Calculated properties

BaAgAlF6 (space group P312) by GGA-PBEsol -> optical extinction coefficient at a wavelength of 193 nm 0.280
Y2TaNbO8 (space group P2) by r²SCAN (remark: doubtful: two programs disagree under PBEsol) -> optical extinction coefficient at a wavelength of 193 nm 0.952
rhombohedral iron nickel hafnium oxide FeNiHf2O6 (space group R3) by r²SCAN (remark: doubtful: two programs disagree under PBEsol) -> optical extinction coefficient at a wavelength of 193 nm 0.886
scheelite LuVO4 by GGA-PBEsol (remark: doubtful: two programs disagree under PBEsol) -> optical extinction coefficient at a wavelength of 193 nm 1.064
rhombohedral yttrium scandium oxide YSc3O6 (space group R-3) by r²SCAN (remark: doubtful: two programs disagree under PBEsol) -> optical extinction coefficient at a wavelength of 193 nm 1.109
tetragonal calcium molybdenum oxide CaMoO4 (space group P4/nbm) by GGA-PBEsol (remark: doubtful: two programs disagree under PBEsol) -> optical extinction coefficient at a wavelength of 193 nm 0.878
cubic lead aluminum tantalum oxide Pb2AlTaO6 (space group Fm-3m) by GGA-PBEsol -> optical extinction coefficient at a wavelength of 193 nm 2.193, orientationally averaged refractive index in the long-wavelength limit 2.566, Δn (n_e − n_o) 0.000
orthorhombic MgCdGe2O4 (space group Pmm2) by rev-vdW-DF2 -> optical extinction coefficient at a wavelength of 193 nm 1.254
orthorhombic K2LiAgBr2Cl2 (space group Pmm2) by GGA-PBEsol -> optical extinction coefficient at a wavelength of 193 nm 0.649
trirutile MgBi2O6, +2% biaxial strain in the (001) plane by GGA-PBEsol (remark: doubtful: two programs disagree under PBEsol) -> optical extinction coefficient at a wavelength of 193 nm 0.832
tetragonal InAl4As4Sb (space group I-4m2), at 8 GPa by r²SCAN (remark: doubtful) -> optical extinction coefficient at a wavelength of 193 nm 2.826
D0a MoNi3 by GGA-PBEsol (remark: doubtful) -> optical extinction coefficient at a wavelength of 193 nm 2.036
orthorhombic Ag2HgSiS4 (space group Pmn2_1) by GGA-PBEsol -> optical extinction coefficient at a wavelength of 193 nm 1.660
KBa2O6Br (space group R-3) by GGA-PBEsol -> optical extinction coefficient at a wavelength of 193 nm 0.529, orientationally averaged refractive index in the long-wavelength limit 1.976
cubic iridium ruthenium oxide IrRuO3 (space group Pm-3m) by r²SCAN (remark: doubtful) -> optical extinction coefficient at a wavelength of 193 nm 1.597
orthorhombic Cs4Ag2PBi (space group Amm2) by GGA-PBEsol -> optical extinction coefficient at a wavelength of 193 nm 0.978
YLu2Au3 (space group P4/mmm) by r²SCAN -> optical extinction coefficient at a wavelength of 193 nm 1.918
rhombohedral cadmium tin chloride CdSnCl6 (space group R-3) by GGA-PBEsol -> optical extinction coefficient at a wavelength of 193 nm 0.908
orthorhombic Zn8SeTe7 (space group Pmm2), +3.6% shear strain between [100] and [001] by GGA-PBEsol (remark: doubtful) -> optical extinction coefficient at a wavelength of 193 nm 2.482
tetragonal sodium aluminum titanium selenide NaAlTiSe4 (space group I-4) by GGA-PBEsol -> optical extinction coefficient at a wavelength of 193 nm 1.504
cubic LiNbCoAl intermetallic (space group F-43m) by SG4 -> optical extinction coefficient at a wavelength of 193 nm 2.636, Δn (n_e − n_o) 0.000
double perovskite Sr2AlTaO6, +1.5% biaxial strain in the (110) plane by r²SCAN (remark: doubtful: two programs disagree under PBEsol) -> optical extinction coefficient at a wavelength of 193 nm 0.740
tetragonal BaAgPS4 (space group I-4) by GGA-PBEsol (remark: doubtful: it relaxed to a cell whose proportions differ from the given one's by over 8%) -> optical extinction coefficient at a wavelength of 193 nm 1.344
tetragonal Cs2CAs2 (space group I4/mmm) by GGA-PBEsol -> optical extinction coefficient at a wavelength of 193 nm 0.717, orientationally averaged refractive index in the long-wavelength limit 1.827